DFT results

| Formula | Case | Functional | Remark | Result |
|---|---|---|---|---|
| amorphous Ga-Zn oxide (Ga:Zn = 1:5) | Zn atom (with a share of the trapped electrons; neighbours O at 1.92, 2.06 and 2.15 Å; nearest metal Zn at 2.45 Å; 2.76 Å from the defect) at interstitial H (charge -1; as a hydroxyl; nearest metals Zn at 2.5 Å, Zn at 2.6 Å, Zn at 2.7 Å, Zn at 2.8 Å and Zn at 2.9 Å) | HSE06 on r2SCAN geometries | such values missed their lab check; a learned potential made the glass; metals trap two of the electrons, and in HSE06 such forms are almost never as stable as charge +1; includes a lasting rearrangement of the glass | electric quadrupole interaction constant C_Q(⁶⁷Zn) -28.3 MHz; EFG asymmetry parameter η 0.52 |
| amorphous ternary oxide containing gallium and zinc in a mole ratio of 1 to 2 | Zn atom (bonded to 5 O; 3.81 Å from the defect) at an O vacancy holding two H (charge 0; as two H on metals; the missing O was bonded to 1 Ga and 3 Zn; nearest metals Ga at 1.7 Å, Zn at 2.2 Å, Zn at 2.4 Å, Zn at 2.5 Å and Zn at 3.3 Å) | DFT (r2SCAN) | such values missed their lab check; a learned potential made the glass; includes a lasting rearrangement of the glass | electric quadrupole interaction constant C_Q(⁶⁷Zn) -13.2 MHz; EFG asymmetry parameter η 0.65 |
| amorphous In-Zn oxide (In:Zn = 1:3) | Zn atom (neighbours O at 1.90, 2.01 and 2.05 Å; H at 1.62 Å; nearest metal Zn at 2.97 Å; 1.62 Å from the defect) at an O vacancy holding one H (charge -1; as H on metal; the missing O was bonded to 2 In and 1 Zn; nearest metals Zn at 1.9 Å, In at 2.1 Å, In at 2.2 Å, Zn at 2.6 Å and Zn at 2.9 Å) | DFT (r2SCAN) | such values missed their lab check; a learned potential made the glass; it may ionize in a larger cell; metals trap two of the electrons, and in HSE06 such forms are almost never as stable as charge +1 | electric quadrupole interaction constant C_Q(⁶⁷Zn) -23.9 MHz; EFG asymmetry parameter η 0.14 |
| a-InGaZnO (In:Ga:Zn = 1:3:6) | Zn atom (bonded to 4 O; 3.78 Å from the defect) at an O vacancy holding one H (charge -1; as H on metal; the missing O was bonded to 1 In, 1 Ga and 2 Zn; nearest metals Zn at 1.9 Å, Zn at 2.0 Å, Ga at 2.0 Å, In at 2.2 Å and Zn at 2.8 Å) | DFT (r2SCAN) | such values missed their lab check; a learned potential made the glass; it may ionize in a larger cell; metals trap two of the electrons, and in HSE06 such forms are almost never as stable as charge +1 | electric quadrupole interaction constant C_Q(⁶⁷Zn) 22.1 MHz; EFG asymmetry parameter η 0.43 |
| amorphous ternary oxide containing gallium and zinc in a mole ratio of 1 to 1 | Zn atom (bonded to 4 O at 1.91 to 2.15 Å), defect-free, quenched sample 3 | DFT (r2SCAN) | such values missed their lab check; a learned potential made the glass | electric quadrupole interaction constant C_Q(⁶⁷Zn) 26.8 MHz; EFG asymmetry parameter η 0.61 |
| amorphous In-Zn oxide (In:Zn = 1:2) | Zn atom (bonded to 4 O; 2.75 Å from the defect) at an O vacancy (charge +2; the missing O was bonded to 1 In and 3 Zn; nearest metals Zn at 2.3 Å, In at 2.4 Å, Zn at 2.8 Å, Zn at 2.9 Å and Zn at 3.0 Å) | LAK on r2SCAN geometries | such values missed their lab check; a learned potential made the glass | electric quadrupole interaction constant C_Q(⁶⁷Zn) 43.4 MHz |
| amorphous ternary oxide containing indium and zinc in a mole ratio of 1 to 5 | Zn atom (neighbours O at 1.94, 1.95 and 1.99 Å; H at 1.63 Å; nearest metal Zn at 3.00 Å; 1.64 Å from the defect) at an O vacancy holding two H (charge 0; as two H on metals; the missing O was bonded to 4 Zn; nearest metals Zn at 1.9 Å, Zn at 1.9 Å, Zn at 2.3 Å, Zn at 2.4 Å and Zn at 3.1 Å) | LAK on r2SCAN geometries | such values missed their lab check; a learned potential made the glass | electric quadrupole interaction constant C_Q(⁶⁷Zn) 16.4 MHz; EFG asymmetry parameter η 0.15 |